When Sn on GaAs(001) is calculated with DFT (r2SCAN), the interfacial energy is 0.46 J/m².

We ran DFT (r2SCAN) on the Nb$_{3}$Os–Si(111) interface and found that its interfacial energy is 0.03 J/m².

When the W–β-Ga$_{2}$O$_{3}$($\bar{2}$01) interface is calculated with DFT (r2SCAN), the interfacial energy is 1.30 J/m².

We ran DFT (r2SCAN) on the YAs–Si(001) interface and found that its interfacial energy is 1.23 J/m².

We ran DFT (r2SCAN) on Pt on 6H-SiC(000-1) and found that its interfacial energy is -1.76 J/m².

When the CaGe$_{2}$–c-BN(110) interface is calculated with DFT (r2SCAN), the interfacial energy is 2.92 J/m².

When the Ti$_{3}$Cu$_{4}$–AlAs(001) interface is calculated with DFT (r2SCAN), the interfacial energy is 0.17 J/m².

We ran DFT (r2SCAN) on NiSi2 on Si(111), with segregated F and found that its interfacial energy is -0.44 J/m².

We ran DFT (r2SCAN) on Nb3Ge on Si(110) and found that its interfacial energy is 0.37 J/m².

We ran DFT (r2SCAN) on the PdCu–α-Ga$_{2}$O$_{3}$(11$\bar{2}$0) interface and found that its interfacial energy is 1.96 J/m².

We ran DFT (r2SCAN) on the NbNi$_{3}$–GaN(10$\bar{1}$0) interface and found that its interfacial energy is 1.03 J/m².

When the ErPt$_{2}$–4H-SiC(000$\bar{1}$) interface is calculated with DFT (r2SCAN), the interfacial energy is 0.94 J/m².

We ran DFT (r2SCAN) on the Zr$_{2}$Cu–InP(001) interface and found that its interfacial energy is -1.43 J/m².

We ran DFT (r2SCAN) on the Nb$_{3}$Rh–diamond(111) interface and found that its interfacial energy is 3.50 J/m².

When the W–c-BN(110) interface is calculated with DFT (r2SCAN), the interfacial energy is 3.87 J/m².

We ran DFT (r2SCAN) on the Er$_{5}$Si$_{3}$–Si(001) interface, with Cl segregated at the interface and found that its interfacial energy is -0.05 J/m².

We ran DFT (r2SCAN) on Hf2Si on Si(110), with segregated Te and found that its interfacial energy is 1.10 J/m².

We ran DFT (r2SCAN) on the Hf$_{3}$Si$_{2}$–Si(001) interface, with Ir segregated at the interface and found that its interfacial energy is 0.60 J/m².

We ran DFT (r2SCAN) on TaPd2 on ZnO(0001) and found that its interfacial energy is -0.86 J/m².

When the ScPt–diamond(110) interface is calculated with DFT (r2SCAN), the interfacial energy is 3.45 J/m².

When the ZrVSi–c-BN(001) interface is calculated with DFT (r2SCAN), the interfacial energy is 3.21 J/m².

When the Ni$_{2}$Si–Si(110) interface, with Ti segregated at the interface is calculated with DFT (r2SCAN), the interfacial energy is 0.71 J/m².

When the TiSi$_{2}$–Si(001) interface, with W segregated at the interface is calculated with DFT (r2SCAN), the interfacial energy is 1.37 J/m².

We ran DFT (r2SCAN) on AgZn on GaN(000-1) and found that its interfacial energy is 1.15 J/m².

When the PdSn–O-terminated diamond(001) interface is calculated with DFT (r2SCAN), the interfacial energy is -1.15 J/m².

When the PdCoO$_{2}$–AlN(000$\bar{1}$) interface is calculated with DFT (r2SCAN), the interfacial energy is -5.84 J/m².

When the ZrB$_{2}$–InAlAs$_{2}$(001) interface is calculated with DFT (r2SCAN), the interfacial energy is 1.99 J/m².

We ran DFT (r2SCAN) on Li on β-Ga2O3(-201) and found that its interfacial energy is -6.61 J/m².

When Hf on Si(001) is calculated with DFT (r2SCAN), the interfacial energy is -1.10 J/m².

When the ScAl$_{3}$–O-terminated diamond(001) interface is calculated with DFT (r2SCAN), the interfacial energy is -4.46 J/m².

When the RhO$_{2}$–ZnSe(110) interface is calculated with DFT (r2SCAN), the interfacial energy is -0.50 J/m².

When the Ni$_{3}$Si–Si(001) interface is calculated with DFT (r2SCAN), the interfacial energy is 0.80 J/m².